Computed values

α-cristobalite SiO2(101) with 4.9 OCH3 per nm², Al atom (in AlCl2; bonded to 2 Cl, and to 2 O of the surface) of reacted AlCl3 (split into AlCl2 (on O) and CH3Cl (with CH3 from the slab, with no bond to the surface)), coverage 0.61 per nm² / PBEsol ΔSCF on r2SCAN+rVV10 geometries (remark: its lab check passed, but had no case like this; its calibration, in a metal, may not carry over; other products may be lower) / EB(Al 2p3/2) (adsorbate-free surface E_vac = 0, calibrated to one experimental line): 79.57 eV
bare (10-10) face of AlN, surface Al atom (bonded to 3 N, and to N of the adsorbate; 0.1 Å above the adsorbate-free surface's top heavy atom; Al-N 1.87 to 1.89 Å, Al-adsorbate N 1.87 Å; one of 2 alike) beside reacted Sn(NMe2)4 (split into C4H12N2Sn (on Al and N), C2H6N (on Al and N) and C2H6N (on Al)), at a coverage of 0.59/nm² / HSE06 ΔSCF on r2SCAN+rVV10 geometries (remark: its lab check passed, but had no case like this; its calibration, in a metal, may not carry over; other products may be lower) / EB(Al 2p3/2) (adsorbate-free surface E_vac = 0, calibrated to one experimental line): 77.63 eV
bare Al(111) slab, surface Al atom (bonded to 6 Al, and to N of the adsorbate; 0.6 Å above the adsorbate-free surface's top heavy atom; one of 2 alike) beside intact adsorbed Hf(NEtMe)4, at a coverage of 0.69/nm² / RPBE ΔSCF on r2SCAN+rVV10 geometries (remark: its lab check passed, but had no case like this) / BE(Al 2p3/2) relative to the Fermi edge with single-line experimental calibration: 73.01 eV / Al 2p3/2 BE shift from the substrate signal: 0.37 eV
bare non-crystalline Al2O3, surface Al atom (bonded to 3 O, and to O of the adsorbate; 0.6 Å below the adsorbate-free surface's top heavy atom) beside reacted MeOH (split into CH3O (on Al) and H (on O)), at a coverage of 0.90/nm² / HSE06 ΔSCF on r2SCAN+rVV10 geometries (remark: one small patch, and a learned potential made the glass; its calibration, in a metal, may not carry over; other products may be lower) / EB(Al 2p3/2) (adsorbate-free surface E_vac = 0, calibrated to one experimental line): 79.96 eV